According to r2SCAN + SOC, holes in Ag2CdSnS4 [Pmn21] (remark: The undoped crystal's own electrons and holes change the coefficient by 10 μV/K or more up to 10¹⁹ per cm³ at 900 K, and the second set's often at heavier doping and lower temperature too. Those values hang on the gap, and on giving electrons and holes the same relaxation time. r2SCAN usually makes a gap too narrow. HSE06 gives these bands a gap of 1.41 eV) has a 300 K Seebeck coefficient when doped to 1e+18 carriers per cubic centimeter of 504 uV/K, a 300 K Seebeck coefficient when doped to 1e+19 carriers per cubic centimeter of 309 uV/K, a 300 K Seebeck coefficient when doped to 1e+20 carriers per cubic centimeter of 139 uV/K and a 300 K Seebeck coefficient when doped to 1e+21 carriers per cubic centimeter of 60 uV/K.
According to r2SCAN + SOC, p-type carriers in C4H6N11NaO2 [C2/c, monoclinic] has a 300 K Seebeck coefficient when doped to 1e+18 carriers per cubic centimeter of 630 uV/K, a 300 K Seebeck coefficient when doped to 1e+19 carriers per cubic centimeter of 432 uV/K, a 300 K Seebeck coefficient when doped to 1e+20 carriers per cubic centimeter of 239 uV/K and a 300 K Seebeck coefficient when doped to 1e+21 carriers per cubic centimeter of 73 uV/K.
At the r2SCAN + SOC level, p-type carriers in Sr2SnO4 (strontium tin oxide) [Cmce, orthorhombic] (remark: The holes are so heavy that they may hop rather than move in bands, which the calculation assumes) shows a 300 K Seebeck coefficient when doped to 1e+18 carriers per cubic centimeter of 763 uV/K, a 300 K Seebeck coefficient when doped to 1e+19 carriers per cubic centimeter of 564 uV/K, a 300 K Seebeck coefficient when doped to 1e+20 carriers per cubic centimeter of 369 uV/K and a 300 K Seebeck coefficient when doped to 1e+21 carriers per cubic centimeter of 190 uV/K.
At the HSE06 + SOC level, conduction-band electrons in YAgZnF6 (yttrium silver zinc fluoride) [P-31c, trigonal] shows a 300 K Seebeck coefficient when doped to 1e+18 carriers per cubic centimeter of -417 uV/K, a 300 K Seebeck coefficient when doped to 1e+19 carriers per cubic centimeter of -224 uV/K and a 300 K Seebeck coefficient when doped to 1e+20 carriers per cubic centimeter of -72 uV/K.